Computed values

| Crystal | Space group | Functional | Result |
|---|---|---|---|
| TaCoRhPd | #47 | DFT (r2SCAN) | magnitude of m_s(Co) with SOC 1.53 μ_B |
| ScZr₂Pt | #71 | DFT (r2SCAN) | magnitude of m_s(Zr) with SOC 0.21 μ_B |